Computed values

Q: What does r2SCAN with a full core hole give for an O atom (neighbours Ga at 1.79 Å (which has 4 O), In at 2.04 Å (5 O), In at 2.27 Å (4 O); 3.27 Å from the defect) at an O vacancy (charge 0; the missing O was bonded to 2 In and 1 Ga; nearest metals In at 1.7 Å, In at 1.9 Å, Ga at 2.0 Å, In at 3.6 Å and In at 3.8 Å) in amorphous In-Ga oxide (In:Ga = 2:1) (1 eV broadening, energy scale calibrated to ZnO's measured peak) (remark: such values missed their lab check; a learned potential made the glass)?
A: The onset energy of the oxygen K-edge NEXAFS spectrum at the 0.25 Mb level is 531.66 eV, the centroid energy of the O K-edge absorption spectrum between 528 and 548 eV is 538.58 eV, the position of the 1st of 4 absorption peaks at the O K edge is 533.8 eV, the E$_{peak}$ (O K-edge XAS, 2nd of 4 peaks) is 535.5 eV, the O K-edge absorption peak energy (3rd of 4 peaks) is 537.8 eV and the O K-edge NEXAFS peak position (4th of 4) is 544.4 eV.

Q: What does r2SCAN with semicore states give for a Ga atom (bonded to 5 O at 1.85 to 2.06 Å) in amorphous Ga-Zn-O with Ga:Zn = 5:1 (defect-free quenched configuration #3) (remark: such values missed their lab check; a learned potential made the glass; the sign means little, as η is near 1)?
A: The ⁷¹Ga NMR quadrupolar coupling parameter C_Q is -14.3 MHz.

Q: What does PBEsol on HSE06 geometries give for the vacancy–F complex (Vac$_{Mg}$–F$_{O}$) in MgO (magnesium monoxide) in Fm$\bar{3}$m (charge +2, spin 3/2, about C2v symmetry, nucleus: Mg with 6 O at 2.00 to 2.25 Å, 2.25 Å from the atom with the most spin, mean of 2 alike) (remark: HSE06, which gave the structure, may spread the hole too far)?
A: The C$_{Q}$(²⁵Mg) is 2.61 MHz and the site spin magnetisation (Voronoi-cell integration) is 0.005 electrons.

Q: What does r2SCAN ΔSCF give for the vacancy–Mg complex (Vac$_{O}$–Mg$_{Sc}$) in bixbyite scandium sesquioxide (charge +1, on the Sc site with 6 O at 2.08 to 2.16 Å, atom: Mg with 5 O at 2.00 to 2.11 Å, part of the defect) (remark: such values missed their lab check, which had only other elements; the frozen core may make Mg's shifts 10 to 20% too large)?
A: The Mg 2p core-level binding energy shift relative to substitutional Mg on the Sc site in charge state -1 is 0.41 eV, the initial-state component of the Mg 2p XPS chemical shift, referenced to magnesium substituting for scandium in the -1 charge state is 0.44 eV and the final-state contribution to the Mg 2p core-level shift relative to Mg on the Sc site in charge state -1 is -0.03 eV.

Task: estimate the HSE06 (partly with r2SCAN force constants) + T-matrix and Boltzmann transport result for Ta on the C site (Ta$_{C}$) in 4H-carborundum (4H lattice with 1·10²⁰ cm⁻³ Ta_C(k) centers, off-site geometry, +2 charge state, 1 unpaired electron each, ignoring phonon scattering by electrons and holes, average over x, y and z) (remark: the same calculation in r2SCAN missed its lab check on dopants that give free carriers; the defect's scattering is probably a little low; leaves out scattering by the defect's spin or reorientation; from a small supercell, whose images affect the defect strongly).
Answer: κ$_{L}$ at 200 K 135 W/mK, κ$_{L}$ at 400 K 80.5 W/mK and κ$_{L}$ at 600 K 62.4 W/mK

Task: estimate the ωB97M-V//ωB97X-D3(BJ) result for the gas-phase dissociative ionization e⁻ + Fe(CO)3(PF3) → Fe(CO)3 + PF3⁺ + 2 e⁻ (remark: not checked against measurements; a ground state's spin is unsure).
Answer: thermochemical threshold at 0 K 12.69 eV

Task: estimate the optB88-vdW//rev-vdW-DF2 result for the reaction RhH(CO)4* → Rh(CO)4* + H* on Rh(111) precovered with 6.0 CO per nm² (1.01 nm² cell) (remark: the same calculation in rev-vdW-DF2 missed its lab check on clean surfaces' barriers; a ligand is bound by another atom than usual; the layer rearranges into a higher form than its reference, and a lower one may exist).
Answer: reverse barrier referenced to the products adsorbed separately 0.97 eV

Q: What does PBEsol give for Pd₁ on H-passivated diamond(111) (one H per top C atom) (remark: the same calculation in r2SCAN+rVV10 missed its lab check on metal adatoms)?
A: The adatom adsorption energy E$_{ads}$ (gas-phase atom as zero, negative if bound) is -1.137 eV.

Task: estimate the r²SCAN result for the substitutional Mn-Mn pair on Mo sites in Mo (molybdenum) in Im$\bar{3}$m (108-site supercell, 2.78 Å apart, on lattice sites 2.73 Å apart, sharing no host neighbours, parallel moments) (remark: this method missed its lab check on indium's pairs in Cu and Ag; the functionals find different magnetic states; this functional magnetizes the host in some of these cells, perhaps spuriously).
Answer: E$_{b}$ (positive if bound) 0.053 eV

Task: estimate the r2SCAN on PBEsol geometries result for amorphous solid LaSi$_{2}$ (from a melt-quench simulation) (remark: a learned potential made the glass).
Answer: approximate relative weight of La states in the projected DOS at E$_{F}$ 62 % and approximate relative weight of Si states in the projected DOS at E$_{F}$ 38 %

Q: What does LC-ωPBE-D3(BJ)/SMD//B3LYP-D4 give for the tin-oxo resist model compound Sn(CH$_{3}$)(OH)$_{2}$-OSn(OH)$_{2}$CH$_{3}$ undergoing Sn–O cleavage by HF in aqueous medium (3 additional explicit waters, etchant concentration 1 mol/L, via initial coordination of the entering group to the metal) (remark: this method missed its lab check; the metal has fewer neighbors than in many solids, so may react far more easily than its film; the metal may hold too few waters; ωB97M-V's barriers on metals are below measured ones; forms with a further bridge, which can be much lower, were left out)?
A: The Gibbs free energy barrier at 25 °C (largest rise from the reactants or any preceding minimum) is 26.2 kJ mol⁻¹ and the log10 of the Eyring rate constant per bond (s⁻¹) at 25 °C and 1 M etchant is 8.2.

Task: estimate the transition-state theory with Eckart tunneling on PBE0-D3(BJ)//ωB97X-D3(BJ) result for the gas-phase protolysis MoH(CH3O)Cp2 + CH3OH → Mo(CH3O)2Cp2 + H2 (remark: the same calculation in ωB97M-V missed its lab check on rates).
Answer: base-10 logarithm of the limiting high-pressure rate constant k$_{∞}$ in cm³ molecule⁻¹ s⁻¹ at 100 °C -40.4, base-10 logarithm of the limiting high-pressure rate constant k$_{∞}$ in cm³ molecule⁻¹ s⁻¹ at 200 °C -34.8, base-10 logarithm of the limiting high-pressure rate constant k$_{∞}$ in cm³ molecule⁻¹ s⁻¹ at 300 °C -31.1 and base-10 logarithm of the limiting high-pressure rate constant k$_{∞}$ in cm³ molecule⁻¹ s⁻¹ at 400 °C -28.5